Task: estimate the PET-MAD-S 1.6 (machine-learned potential) result for tetragonal ScSbGe<sub>2</sub>Te<sub>2</sub> (P4mm) (+1% equibiaxial strain in (001), other strain components zero).
Answer: energy relative to the unstrained cell 1.875 meV/atom and mean in-plane stress, positive in tension 1.217 GPa

Task: estimate the PET-OMat-S (machine-learned potential) result for tetragonal lanthanum copper oxysulfide (P4/nmm) (under biaxial strain of +1.5% in the (110) plane).
Answer: energy relative to the unstrained cell 2.998 meV/atom and mean in-plane stress, positive in tension 1.873 GPa

Task: estimate the GFN1-xTB (tight binding) result for rhombohedral ordered GaAs<sub>0.75</sub>Sb<sub>0.25</sub> (R3m) (under biaxial strain of -2.4% in the (0001) plane).
Answer: energy relative to the unstrained cell 10.91 meV/atom and mean in-plane stress, positive in tension -2.974 GPa

Q: What does rigid-ion Morse (force field) give for zircon (ZrSiO<sub>4</sub>) (under biaxial strain of +1% in the (100) plane)?
A: The energy relative to the unstrained cell is 3.738 meV/atom and the mean in-plane stress, positive in tension is 5.344 GPa.

Task: estimate the GGA-PBEsol result for NaLiS2 (P3m1) (+1% biaxial strain in the (0001) plane).
Answer: energy relative to the unstrained cell 0.863 meV/atom and mean in-plane stress, positive in tension 0.821 GPa

Q: What does SevenNet-l3i5+D3(BJ) (machine-learned potential) give for monoclinic ordered SnS<sub>1.75</sub>Se<sub>0.25</sub> (Cm) (under biaxial strain of +1.5% in the (100) plane)?
A: The energy relative to the unstrained cell is 4.216 meV/atom and the mean in-plane stress, positive in tension is 1.884 GPa.

Task: estimate the GFN1-xTB (tight binding) result for monoclinic Sn<sub>5</sub>Ge (Cm) (+3.6% equibiaxial strain in (010), other strain components zero).
Answer: energy relative to the unstrained cell 31.81 meV/atom and mean in-plane stress, positive in tension 4.062 GPa

Task: estimate the PBE+D3(BJ) result for Hf2SSe3 (P-3m1) (-2% biaxial strain in the (0001) plane).
Answer: energy relative to the unstrained cell 9.184 meV/atom and mean in-plane stress, positive in tension -2.991 GPa

Q: What does MACE-MPA-0 (machine-learned potential) give for BaCaTi2O6 (P4mm) (+3% biaxial strain in the (001) plane)?
A: The energy relative to the unstrained cell is 13.45 meV/atom and the mean in-plane stress, positive in tension is 6.429 GPa.

Task: estimate the PET-OMat-S+D3(BJ) (machine-learned potential) result for orthorhombic ordered Mg<sub>0.5</sub>Zn<sub>0.5</sub>O (Pmc2<sub>1</sub>) (+1% uniaxial deformation along [100]).
Answer: energy relative to the unstrained cell 0.420 meV/atom and uniaxial stress, positive in tension 1.119 GPa

Q: What does CHGNet 0.3.0 (machine-learned potential) give for orthorhombic Co<sub>2</sub>RuV<sub>3</sub>Si<sub>3</sub> (Imm2) (under biaxial strain of +1.2% in the (001) plane)?
A: The energy relative to the unstrained cell is 2.435 meV/atom and the mean in-plane stress, positive in tension is 2.177 GPa.

Task: estimate the GGA-PBE result for monoclinic Sc<sub>4</sub>Y<sub>3</sub>N<sub>7</sub> (C2/m) (-3.6% equibiaxial strain in (001), other strain components zero) (remark: doubtful).
Answer: energy relative to the unstrained cell 51.76 meV/atom

Task: estimate the GGA-PBE result for Cu2InGaSe4 (I-4) (+1.5% biaxial strain in the (110) plane).
Answer: energy relative to the unstrained cell 3.283 meV/atom and mean in-plane stress, positive in tension 1.522 GPa

Task: estimate the CHGNet 0.3.0 (machine-learned potential) result for orthorhombic Ti<sub>2</sub>WNbO<sub>8</sub> (Immm) (uniaxial strain ∥ [100]: +4.5%, transverse dimensions constant).
Answer: energy relative to the unstrained cell 20.71 meV/atom and uniaxial stress, positive in tension 12.99 GPa

Q: What does GFN1-xTB (tight binding) give for Ge2Si3 (R3m) (+2.4% biaxial strain in the (0001) plane)?
A: The energy relative to the unstrained cell is 12.75 meV/atom and the mean in-plane stress, positive in tension is 3.512 GPa.

Q: What does WC give for trigonal Na<sub>6</sub>S<sub>5</sub>O (P3) (+1% uniaxial deformation along [1-100])?
A: The energy relative to the unstrained cell is 0.204 meV/atom and the uniaxial stress, positive in tension is 0.378 GPa.